[DFT-r2SCAN] Sn2Sr5 (No. 15): elastic constant (C11) = 42.9 GPa, elastic constant (C12) = 15.7 GPa, elastic constant (C13) = 11.6 GPa, elastic constant (C22) = 30.3 GPa, elastic constant (C23) = 18.9 GPa, elastic constant (C33) = 29.0 GPa
[r2SCAN+rVV10] Cs2GeH4 (No. 11): electrons per atom (filled shells, Cs 5p) = 6.0, band centre from the valence band top (filled shells, Cs 5p) = -8.48 eV, electrons per atom (filled shells, Ge 4s) = 1.5, band centre from the valence band top (filled shells, Ge 4s) = -7.44 eV, electrons per atom (filled shells, Ge 4p) = 2.9, band centre from the valence band top (filled shells, Ge 4p) = -2.50 eV